{"formula": "BSi2As", "sg": "I-42d", "case": "-0.75% biaxial strain in the (001) plane", "xc": "HSE06 hybrid DFT", "mean atomic volume [Å^3/atom]": 16.0}
{"formula": "Ga2NbRh3", "sg": "P4/mmm", "case": "constrained to the VRh3Ga2 lattice", "xc": "r2SCAN meta-GGA", "frequency of the lowest Γ-point optical mode (negative values denote imaginary frequencies) [cm⁻¹]": 109.9}
{"formula": "stannite-type copper manganese tin sulfide", "case": "biaxial ε_∥ = +0.5%, (110) plane", "xc": "r2SCAN meta-GGA", "a-axis length [Å]": 5.488, "unit-cell parameter c [Å]": 10.86, "density [g/cc]": 4.358, "mean distance to the closest neighbouring atom [Å]": 2.338, "smallest first-neighbour distance of copper [Å]": 2.308, "longest Cu–neighbour distance in the first coordination sphere [Å]": 2.310, "observed": "unstrained Cu2MnSnS4 (stannite, I-42m): a = 5.49, c = 10.72 Å (300 K); unstrained Cu2MnSnS4 (tetragonal, I-42m): density 4.38 g/cm³"}
{"formula": "CdHg2MgS4", "sg": "I-42m", "xc": "GGA-PBEsol", "stiffness matrix element C13 [GPa]": 53.23, "stiffness matrix element C33 [GPa]": 69.75, "stiffness matrix element C44 [GPa]": 24.51, "Poisson's ratio from the Hill-averaged bulk and shear moduli": 0.373, "v_L (polycrystal) [km/s]": 3.798, "transverse acoustic velocity v_T in polycrystalline form [km/s]": 1.709}
{"formula": "Ca3S2Se", "sg": "Immm", "xc": "HSE06 hybrid DFT", "calculated electronic band gap [eV]": 3.22}
{"formula": "Al4IrSi2Y", "sg": "P4/mmm", "xc": "HSE06 hybrid DFT", "mean atomic volume [Å^3/atom]": 17.6}
{"formula": "Sr2Ag3AuAl6", "sg": "P-6m2", "xc": "PET-OMAD-S (machine-learned potential)", "formation energy from the elements [eV/atom]": -0.35}
{"formula": "AlNiPdTi", "sg": "F-43m", "xc": "r2SCAN meta-GGA", "remark": "without LO-TO splitting", "highest optical phonon frequency at Γ [cm⁻¹]": 297}
{"formula": "MgS2Se2Te2Zn5", "sg": "P1", "xc": "r2SCAN meta-GGA", "mean nearest-neighbour (NN) distance of magnesium for a coordination number of 4 [Å]": 2.609}
{"formula": "MnFePdGa", "sg": "F-43m", "xc": "BLYP", "mean atomic volume [Å^3/atom]": 14.0}
{"formula": "LiTlS2", "sg": "P-4m2", "xc": "TM", "mean atomic volume [Å^3/atom]": 23.1}
{"formula": "LaO3Tl", "sg": "P63/mmc", "xc": "SevenNet-0 (machine-learned potential)", "formation energy from the elements [eV/atom]": -2.14}